Calculated properties

| formula | space group | system | functional | remark | formation energy [eV] |
|---|---|---|---|---|---|
| K2SiH6 | Fm-3m | point defect Vac_Si^0, 36-atom simulation cell, with respect to the elemental phases | revTPSS | doubtful: it includes the strain energy of another functional's geometry | 2.14 |
| WPdNi4 | F-43m | point defect Vac_W^0, 24-atom simulation cell, with respect to the elemental phases | rVV10 | - | 2.60 |
| Ba2ScSnO6 | Fm-3m | point defect H_i^0, 30-atom simulation cell, with respect to the elemental phases | r2SCAN | - | -1.85 |
| SrSn2Te3 | P-3m1 | point defect O_i^0, 24-atom simulation cell, with respect to the elemental phases | PBEsol | - | -1.69 |
| Rh3Sn | P63/mmc | neutral Sn-on-Rh antisite, 24-atom cell, Sn-rich | PBEsol | - | -0.32 |
| GaAl2N2P | P3m1 | neutral P interstitial, 24-atom cell, from the pure elements | optB86b-vdW | doubtful: it includes the strain energy of another functional's geometry | 3.82 |
| Ti4As3 | I-43d | neutral As vacancy, 28-atom cell, As-rich | LDA | doubtful: it includes the strain energy of another functional's geometry | 3.34 |
| Sr2Mg2SiGe | P4mm | point defect Vac_Si^0, 24-atom simulation cell, with respect to the elemental phases | SevenNet-0 (machine-learned potential) | - | 1.27 |
| Ta2W2Se7Te | Pm | neutral Te-on-Ta antisite (next to 6 Se), 24-atom cell, from the pure elements | rVV10 | - | 4.65 |
| Ga7AlAsSb7 | R3m | point defect Al_Ga^0 (site 2 of 7), 48-atom simulation cell, with respect to the elemental phases | r2SCAN | - | -0.04 |
| Ge2HfTiO6 | R3m | point defect Vac_Ge^0 (site 1 of 2), 40-atom simulation cell, with respect to the elemental phases | optB86b-vdW | doubtful: it includes the strain energy of another functional's geometry | 2.99 |
| TaVMoC2 | R3m | neutral vanadium-on-Mo antisite defect, 35-atom simulation cell, with respect to the elemental phases | r2SCAN | - | -0.76 |
| Ba2NiCu | R3m | point defect Vac_Ba^0 (site 2 of 2), 28-atom simulation cell, with respect to the elemental phases | HSE06 | doubtful: it includes the strain energy of another functional's geometry | 1.65 |
| Cs3AuO | P63/mmc | point defect O_i^0, 30-atom simulation cell, with respect to the elemental phases | TM | doubtful: it includes the strain energy of another functional's geometry | -0.96 |
| La7RuPt4 | Cm | point defect Vac_La^0 (site 1 of 7), 36-atom simulation cell, with respect to the elemental phases | PBEsol | - | 2.31 |
| TiTaCo3Cu | R3m | point defect Vac_Ti^0, 24-atom simulation cell, with respect to the elemental phases | optB88-vdW | doubtful: it includes the strain energy of another functional's geometry | 2.53 |